Simulation summary

When vanadium (V, which isn't a vacancy) on Al's site in rhombohedral LaAlO3 (space group R-3c) (in its lowest form at each charge) is calculated with DD-r2SCAN (remark: rough, as the host's stress is far from linear; the supercell may bias an open shell's anisotropy; not checked against measurements), the gradient of formation energy against tensile biaxial strain, (001) plane, charge +1, p-type limit (E_F at VBM) is -73 meV/%, the lowest slope of formation energy vs. tensile strain among defect orientations, uniaxial stress along [100], charge +1, Fermi level at the valence band maximum is -21 meV/% and the max. dE_f/dε over orientations (uniaxial stress ∥ [100], tensile ε > 0, q = +1, E_F = E_VBM) is -14 meV/%.
When a Li interstitial defect neighboring Ca on the Ga site in monoclinic gallium oxide (global-minimum configuration found for each charge state) is calculated with HSEsol (remark: the supercell may bias an open shell's anisotropy; not checked against measurements), the gradient of formation energy against tensile biaxial strain, (001) plane, charge +1, p-type limit (E_F at VBM) is -369 meV/% and the ∂E_form/∂ε for [100] uniaxial loading with free lateral relaxation, tensile strain positive, charge +1, Fermi energy at the VBM is -143 meV/%.
We ran DD-r2SCAN on Mo on Zr's site in monoclinic ZrO2 (space group P21/c) (in its lowest form at each charge) (remark: the supercell may bias an open shell's anisotropy; not checked against measurements) and found that its gradient of formation energy against tensile biaxial strain, (001) plane, charge +1, p-type limit (E_F at VBM) is 136 meV/% and its ∂E_form/∂ε for [100] uniaxial loading with free lateral relaxation, tensile strain positive, charge +1, Fermi energy at the VBM is 69 meV/%.
When La on Hf's site next to Ta on Hf's site in HfZrO4 (space group Pc) (an ordered alloy, in its lowest form at each charge) is calculated with HSE06 (remark: the supercell may bias an open shell's anisotropy; not checked against measurements), the gradient of formation energy against tensile biaxial strain, (001) plane, charge -1, p-type limit (E_F at VBM) is -211 meV/% and the ∂E_form/∂ε for [100] uniaxial loading with free lateral relaxation, tensile strain positive, charge -1, Fermi energy at the VBM is -33 meV/%.
When Ti on the Mg site neighboring N on the O site in magnesium oxide (space group No. 225) (global-minimum configuration found for each charge state) is calculated with HSE06 (remark: the supercell may bias an open shell's anisotropy; not checked against measurements), the biaxial strain coefficient of the defect formation energy ((001) plane, tensile positive), lowest value over all orientations, charge state -1, Fermi energy at the valence-band edge is -129 meV/%, the max. slope of formation energy vs. (001) biaxial tensile strain across orientational variants of the defect, q = -1, E_F = VBM is -94 meV/%, the lowest slope of formation energy vs. tensile strain among defect orientations, uniaxial stress along [110], charge -1, Fermi level at the valence band maximum is -62 meV/% and the max. dE_f/dε over orientations (uniaxial stress ∥ [110], tensile ε > 0, q = -1, E_F = E_VBM) is -45 meV/%.
We ran HSE06 on Mg on the Al site neighboring C on the O site in alpha-alumina (space group No. 167) (global-minimum configuration found for each charge state) (remark: the supercell may bias an open shell's anisotropy; not checked against measurements) and found that its gradient of formation energy against tensile biaxial strain, (001) plane, charge -1, p-type limit (E_F at VBM) is -314 meV/%, its lowest slope of formation energy vs. tensile strain among defect orientations, uniaxial stress along [100], charge -1, Fermi level at the valence band maximum is -139 meV/% and its max. dE_f/dε over orientations (uniaxial stress ∥ [100], tensile ε > 0, q = -1, E_F = E_VBM) is -83 meV/%.
We ran r²SCAN on Mg on the Si site neighboring Hf on the Si site in alpha-quartz silica (space group No. 154) (global-minimum configuration found for each charge state) (remark: the supercell may bias an open shell's anisotropy; depends on the cell's size; not checked against measurements) and found that its gradient of formation energy against tensile biaxial strain, (001) plane, charge -1, p-type limit (E_F at VBM) is -180 meV/%, its lowest slope of formation energy vs. tensile strain among defect orientations, uniaxial stress along [100], charge -1, Fermi level at the valence band maximum is -117 meV/% and its max. dE_f/dε over orientations (uniaxial stress ∥ [100], tensile ε > 0, q = -1, E_F = E_VBM) is -52 meV/%.
When an O vacancy neighboring Al on the Y site in bixbyite yttrium oxide (global-minimum configuration found for each charge state) is calculated with HSE06 (remark: the supercell may bias an open shell's anisotropy; not checked against measurements), the biaxial strain coefficient of the defect formation energy ((001) plane, tensile positive), lowest value over all orientations, charge state +1, Fermi energy at the valence-band edge is 122 meV/%, the max. slope of formation energy vs. (001) biaxial tensile strain across orientational variants of the defect, q = +1, E_F = VBM is 145 meV/%, the lowest slope of formation energy vs. tensile strain among defect orientations, uniaxial stress along [110], charge +1, Fermi level at the valence band maximum is 26 meV/% and the max. dE_f/dε over orientations (uniaxial stress ∥ [110], tensile ε > 0, q = +1, E_F = E_VBM) is 74 meV/%.
When Y on Hf's site next to interstitial H in HfSiO4 (space group I41/amd) (in its lowest form at each charge) is calculated with DD-r2SCAN (remark: the supercell may bias an open shell's anisotropy; not checked against measurements), the gradient of formation energy against tensile biaxial strain, (001) plane, charge +1, p-type limit (E_F at VBM) is -238 meV/%, the lowest slope of formation energy vs. tensile strain among defect orientations, uniaxial stress along [100], charge +1, Fermi level at the valence band maximum is -119 meV/% and the max. dE_f/dε over orientations (uniaxial stress ∥ [100], tensile ε > 0, q = +1, E_F = E_VBM) is -107 meV/%.
We ran HSE06 on an In vacancy neighboring Mg on the In site in bixbyite indium oxide (space group No. 206) (global-minimum configuration found for each charge state) (remark: the supercell may bias an open shell's anisotropy; not checked against measurements) and found that its minimum dE_f/dε over defect orientations for biaxial tensile strain in the (001) plane, charge state 0 is -40 meV/%, its (dE_f/dε_∥)_max over orientations, (001) biaxial strain, tension positive, q = 0 is 32 meV/%, its rate of change of the formation energy with uniaxial-stress tensile strain along [110], q = 0, lowest value over orientations is -49 meV/% and its strain derivative of the defect formation energy for uniaxial stress along [110] (tensile strain positive), charge state 0, maximum over defect orientations is 22 meV/%.
When Hf on the Si site neighboring Hf on the Si site in β-silicon nitride (space group No. 176) (global-minimum configuration found for each charge state) is calculated with DD-r2SCAN (remark: the supercell may bias an open shell's anisotropy; not checked against measurements), the gradient of formation energy against tensile biaxial strain, (001) plane, charge -1, p-type limit (E_F at VBM) is -485 meV/%, the lowest slope of formation energy vs. tensile strain among defect orientations, uniaxial stress along [100], charge -1, Fermi level at the valence band maximum is -182 meV/% and the max. dE_f/dε over orientations (uniaxial stress ∥ [100], tensile ε > 0, q = -1, E_F = E_VBM) is -59 meV/%.
We ran DD-r2SCAN on Nb on the Hf site neighboring In on the Hf site in monoclinic hafnium oxide (space group No. 14) (global-minimum configuration found for each charge state) (remark: the supercell may bias an open shell's anisotropy; not checked against measurements) and found that its gradient of formation energy against tensile biaxial strain, (001) plane, charge +1, p-type limit (E_F at VBM) is 46 meV/% and its ∂E_form/∂ε for [100] uniaxial loading with free lateral relaxation, tensile strain positive, charge +1, Fermi energy at the VBM is 28 meV/%.
We ran HSEsol on a H interstitial defect neighboring Zn on the Sn site in rutile tin dioxide (global-minimum configuration found for each charge state) (remark: the supercell may bias an open shell's anisotropy; not checked against measurements) and found that its strain derivative of the formation energy in charge state 0 under tensile biaxial strain in the (001) plane is -86 meV/%, its rate of change of the formation energy with uniaxial-stress tensile strain along [100], q = 0, lowest value over orientations is -21 meV/% and its strain derivative of the defect formation energy for uniaxial stress along [100] (tensile strain positive), charge state 0, maximum over defect orientations is -13 meV/%.
When an O vacancy neighboring Sr on the La site in hexagonal lanthanum oxide (global-minimum configuration found for each charge state) is calculated with HSE06 (remark: the supercell may bias an open shell's anisotropy; not checked against measurements), the strain derivative of the formation energy in charge state 0 under tensile biaxial strain in the (001) plane is -95 meV/%, the rate of change of the formation energy with uniaxial-stress tensile strain along [100], q = 0, lowest value over orientations is -26 meV/% and the strain derivative of the defect formation energy for uniaxial stress along [100] (tensile strain positive), charge state 0, maximum over defect orientations is -11 meV/%.
We ran r²SCAN on C on N's site next to C on N's site in Si2N2O (space group Cmc21) (in its lowest form at each charge) (remark: the supercell may bias an open shell's anisotropy; not checked against measurements) and found that its strain derivative of the formation energy in charge state 0 under tensile biaxial strain in the (001) plane is -85 meV/% and its slope of defect formation energy vs. axial tensile strain, uniaxial stress in the [100] direction, q = 0 is -13 meV/%.
We ran HSEsol on F on O's site next to Y on Zr's site in ZrSiO4 (space group I41/amd) (in its lowest form at each charge) (remark: the supercell may bias an open shell's anisotropy; not checked against measurements) and found that its gradient of formation energy against tensile biaxial strain, (001) plane, charge +1, p-type limit (E_F at VBM) is -149 meV/%, its lowest slope of formation energy vs. tensile strain among defect orientations, uniaxial stress along [100], charge +1, Fermi level at the valence band maximum is -95 meV/% and its max. dE_f/dε over orientations (uniaxial stress ∥ [100], tensile ε > 0, q = +1, E_F = E_VBM) is -46 meV/%.